DFT results

GGA-PBEsol run on monoclinic Ga2Se3 (remark: doubtful) finished: static ε_r = 12
GGA-PBEsol run on cubic LaAlO3 in Pm-3m finished: static ε_r = 35 [measured: LaAlO3 (R-3c): static permittivity = 24 (single crystal, 300 K, at 10 GHz)]
GGA-PBEsol run on orthorhombic SiCN2 in Pmn2_1, under biaxial strain of +1% in the (001) plane finished: static ε_r = 8
GGA-PBEsol run on triclinic GaPSSe3 in P1 finished: static ε_r = 11